First-principles data

Compound & Symmetry & Functional & Remark & ΔH$_{f}$ [eV atom⁻¹] \\
\hline
LiScIrAs & F$\bar{4}$3m & hybrid DFT (HSE06) & doubtful: it includes the strain energy of another functional's geometry & -0.92 \\